Calculated properties

indium zinc oxide (amorphous, 1 In per 3 Zn), Zn atom (bonded to 4 O; to 5 O without the defect; 2.74 Å from the defect) at interstitial H (charge -1; as H on metal; nearest metals Zn at 1.7 Å, Zn at 1.8 Å, In at 2.7 Å, Zn at 2.7 Å and Zn at 2.9 Å) by LAK on r2SCAN geometries (remark: such values missed their lab check; a learned potential made the glass; usually not the lowest form at this charge; the sign means little, as η is near 1) => ⁶⁷Zn C_Q 26.8 MHz
a-InGaZnO (In:Ga:Zn = 1:3:6), Zn atom (bonded to 4 O; 3.44 Å from the defect) at an O vacancy (charge 0; the missing O was bonded to 1 Ga and 3 Zn; nearest metals Ga at 1.6 Å, Zn at 1.6 Å, Zn at 1.9 Å, Zn at 2.5 Å and Zn at 3.3 Å) by r²SCAN (remark: such values missed their lab check; a learned potential made the glass) => ⁶⁷Zn C_Q 47.7 MHz, ηQ 0.34